Computed values

Cu3AsSe2S2 (Cmm2), 1 + 1 superlattice by r2SCAN → enthalpy of formation -0.23 eV/atom
In2As2TeSSe4 (P3m1), 2 + 2 superlattice by r²SCAN+rVV10 → enthalpy of formation -0.33 eV/atom
CdZn2BiSb (P3m1), 1 + 1 superlattice by r2SCAN → enthalpy of formation 0.04 eV/atom
AmOBr (P4/nmm) by PBEsol → enthalpy of formation -2.68 eV/atom; vs experimental value: formation enthalpy -887 kJ/mol (298 K)